Computed values

| Formula | Case | Functional | Remark | ²⁷Al Fermi contact coupling A_iso [MHz] | Axial part b of the aluminum-27 hyperfine interaction (A∥ = A_iso + 2b) [MHz] |
|---|---|---|---|---|---|
| AlN | V_Al–Mg_Al center, charge 0, spin 1, about Cs symmetry, nucleus: Al with 4 N at 1.83 to 1.89 Å, 1.89 Å from the atom with the most spin, mean of 2 alike | PBEsol on HSE06 geometries | the ground state is unsure; may be spin-contaminated; the isotropic part lacks core polarization | -11.8 | 0.54 |